formula	symmetry	case	functional	net magnetic moment [μB per atom]
manganese tetraboride (MnB$_4$)	Immm	parallel (FM) spin order	HSE12s	0.15
BaSrCrSnO$_6$	F-43m	biaxial ε$_∥$ = +3%, (001) plane	MS0	0.20